Computed values

Ga in place of one Si atom in the top plane of the Si-terminated tetragonal WSi2(112) surface
functional: r²SCAN+rVV10 on rescaled rev-vdW-DF2 geometries
remark: the same calculation in rev-vdW-DF2 missed its lab check on pure metals
substitution energy (Ga taken from gaseous GaH3 minus 3/2 H2, Si returned to solid Si): -1.87 eV
segregation energy (from the like site 4.4 Å deep, negative if this site is favored): -0.91 eV

substitutional indium impurity on a host site 0.8 Å below the stepped (10-15) face of ruthenium
functional: BEEF-vdW on rescaled rev-vdW-DF2 geometries
remark: the same calculation in rev-vdW-DF2 missed its lab check on pure metals
substitution energy (In taken from gaseous InH3 minus 3/2 H2, Ru returned to solid Ru): -3.06 eV
segregation energy (from the like site 3.9 Å deep, negative if this site is favored): -1.96 eV

substitutional nickel impurity on a host site 2.2 Å below the stepped (211) face of rhodium
functional: rev-vdW-DF2
remark: this method missed its lab check on pure metals
substitution energy (Ni taken from ferromagnetic solid Ni, Rh returned to solid Rh): 0.06 eV
segregation energy (from the like site 4.5 Å deep, negative if this site is favored): -0.16 eV

Ru-for-Zr substitution in amorphous Ru50Zr50, mean over sites
functional: RPBE on r²SCAN geometries
remark: not checked against measurements; a learned potential made the glass; only 1 site gave a value
substitution energy (against bulk Ru and bulk Zr): 1.81 eV

W_Ir defect 3.8 Å below the Ir(100) surface
functional: RPBE on rescaled rev-vdW-DF2 geometries
remark: the same calculation in rev-vdW-DF2 missed its lab check on pure metals; the real surface reconstructs, unlike this one
substitution energy (W taken from solid W, Ir returned to solid Ir): -0.92 eV

Cl_Mo defect 5.2 Å below the Mo(111) surface
functional: r²SCAN+rVV10 on rescaled rev-vdW-DF2 geometries
remark: the same calculation in rev-vdW-DF2 missed its lab check on pure metals
substitution energy (Cl taken from gaseous HCl minus ½ H2, Mo returned to solid Mo): 4.38 eV

Ni in place of one Si atom 2.5 Å below the Ni/Si-terminated NiSi(111) surface, axes b < a < c
functional: rev-vdW-DF2
remark: this method missed its lab check on pure metals; a whole plane shifted sideways, so it may depend on the slab's size; metastable, as a structure with a displaced host atom lies lower
substitution energy (Ni taken from ferromagnetic solid Ni, Si returned to solid Si): 1.41 eV
segregation energy (from the like site 4.9 Å deep, negative if this site is favored): -0.04 eV

IrAl(110) slab with one Pt atom substituted at the Ir site 0.3 Å below its Al/Ir-terminated surface
functional: RPBE on rescaled rev-vdW-DF2 geometries
remark: the same calculation in rev-vdW-DF2 missed its lab check on pure metals
substitution energy (Pt taken from solid Pt, Ir returned to solid Ir): -0.63 eV
segregation energy (from the like site 4.4 Å deep, negative if this site is favored): -0.81 eV

P in place of one Cu atom in the top plane of the Cu(110) surface
functional: BEEF-vdW on rescaled rev-vdW-DF2 geometries
remark: the same calculation in rev-vdW-DF2 missed its lab check on pure metals
substitution energy (P taken from gaseous PH3 minus 3/2 H2, Cu returned to solid Cu): -0.90 eV
segregation energy (from the like site 3.7 Å deep, negative if this site is favored): -0.99 eV

Ti5Si3(0001) slab with one F atom substituted at the Ti site 0.2 Å below its Si/Ti-terminated surface, F relaxes off the site
functional: BEEF-vdW on rescaled rev-vdW-DF2 geometries
remark: the same calculation in rev-vdW-DF2 missed its lab check on pure metals
substitution energy (F taken from gaseous HF minus ½ H2, Ti returned to solid Ti): -0.52 eV
segregation energy (from the like site 5.1 Å deep, negative if this site is favored): -2.22 eV

Ru_Co defect 4.3 Å beneath the Co/Si-terminated (100) surface of CoSi
functional: rev-vdW-DF2
remark: this method missed its lab check on pure metals; the clean slab may be magnetic
substitution energy (Ru taken from solid Ru, Co returned to ferromagnetic solid Co): 0.35 eV

P_Co in FM Co(0001) (site depth 1.9 Å)
functional: BEEF-vdW on rescaled rev-vdW-DF2 geometries
remark: the same calculation in rev-vdW-DF2 missed its lab check on pure metals
substitution energy (P taken from gaseous PH3 minus 3/2 H2, Co returned to ferromagnetic solid Co): -0.43 eV
segregation energy (from the like site 4.0 Å deep, negative if this site is favored): 0.19 eV

Ag in place of one Ru atom 2.2 Å below the Ru/Si-terminated CsCl-type RuSi(110) surface
functional: BEEF-vdW on rescaled rev-vdW-DF2 geometries
remark: the same calculation in rev-vdW-DF2 missed its lab check on pure metals
substitution energy (Ag taken from solid Ag, Ru returned to solid Ru): 2.68 eV

phosphorus replacing one host atom in the outermost plane of the titanium (0001) surface
functional: RPBE on rescaled rev-vdW-DF2 geometries
remark: the same calculation in rev-vdW-DF2 missed its lab check on pure metals; magnetic, but relaxed without spin
substitution energy (P taken from gaseous PH3 minus 3/2 H2, Ti returned to solid Ti): -2.54 eV
segregation energy (from the like site 4.5 Å deep, negative if this site is favored): -0.93 eV

Ir-for-W substitution in amorphous W2N, mean over sites
functional: RPBE on r²SCAN geometries
remark: not checked against measurements; a learned potential made the glass
substitution energy (against bulk Ir and bulk W): -0.53 eV

one hafnium atom incorporated on the titanium sublattice of C54-type TiSi2 at 4.7 Å below the silicon-terminated (111) face, axes a < b < c
functional: rev-vdW-DF2
remark: this method missed its lab check on pure metals; the clean surface is partly reconstructed
substitution energy (Hf taken from solid Hf, Ti returned to solid Ti): 0.34 eV

Sb in place of one Ir atom 0.6 Å below the Si-terminated IrSi(011) surface, axes b < a < c, Sb relaxes off the site
functional: BEEF-vdW on rescaled rev-vdW-DF2 geometries
remark: the same calculation in rev-vdW-DF2 missed its lab check on pure metals; metastable, as the impurity lies lower away from the site
substitution energy (Sb taken from gaseous SbH3 minus 3/2 H2, Ir returned to solid Ir): -0.77 eV

Zn in place of one Si atom 0.5 Å below the Si-terminated tetragonal MoSi2(112) surface
functional: rev-vdW-DF2
remark: this method missed its lab check on pure metals
substitution energy (Zn taken from solid Zn, Si returned to solid Si): 0.22 eV
segregation energy (from the like site 4.4 Å deep, negative if this site is favored): -0.97 eV

Al in place of one Si atom 5.1 Å below the Si-terminated PtSi(011) surface, axes b < a < c
functional: rev-vdW-DF2
remark: this method missed its lab check on pure metals
substitution energy (Al taken from solid Al, Si returned to solid Si): -0.84 eV

one C atom filling a single Al vacancy in the top atomic layer of the Al-terminated (100) facet of RuAl, C relaxes off the site
functional: RPBE on rescaled rev-vdW-DF2 geometries
remark: the same calculation in rev-vdW-DF2 missed its lab check on pure metals
substitution energy (C taken from gaseous CH4 minus 2 H2, Al returned to solid Al): 3.07 eV
segregation energy (from the like site 5.8 Å deep, negative if this site is favored): -2.04 eV

Pd-for-W substitution in amorphous W2N, mean over sites
functional: r2SCAN
remark: not checked against measurements; a learned potential made the glass
substitution energy (against bulk Pd and bulk W): 0.02 eV

Mg in place of one Nb atom 4.1 Å below the Si-terminated NbSi2(10-12) surface
functional: r²SCAN+rVV10 on rescaled rev-vdW-DF2 geometries
remark: the same calculation in rev-vdW-DF2 missed its lab check on pure metals
substitution energy (Mg taken from solid Mg, Nb returned to solid Nb): 3.11 eV

Br_Ni in FM Ni(111) (site depth 2.0 Å)
functional: BEEF-vdW on rescaled rev-vdW-DF2 geometries
remark: the same calculation in rev-vdW-DF2 missed its lab check on pure metals
substitution energy (Br taken from gaseous HBr minus ½ H2, Ni returned to ferromagnetic solid Ni): 2.96 eV
segregation energy (from the like site 4.0 Å deep, negative if this site is favored): 0.05 eV

Ag in place of one Al atom 2.1 Å below the Al/Co-terminated CoAl(110) surface
functional: BEEF-vdW on rescaled rev-vdW-DF2 geometries
remark: the same calculation in rev-vdW-DF2 missed its lab check on pure metals
substitution energy (Ag taken from solid Ag, Al returned to solid Al): 3.12 eV
segregation energy (from the like site 4.1 Å deep, negative if this site is favored): 0.08 eV